rev-vdW-DF2 run on solid Mn(C11H25NPTe)2 (C11H25NPTe has SMILES CC(C)[N-]P(=[Te])(C(C)(C)C)C(C)(C)C), molecular crystal, space group P21/c, 4 formula units per primitive cell (remark: the crystal's bond lengths may be wrong, to judge by measurements) finished: average Mn–Te bond length = 2.810 Å, average Mn–N bond length = 2.038 Å, average Mn–P bond length = 2.947 Å, shortest intermolecular H···H distance = 2.12 Å, shortest intermolecular Te···H distance = 3.04 Å, shortest intermolecular C···H distance = 2.83 Å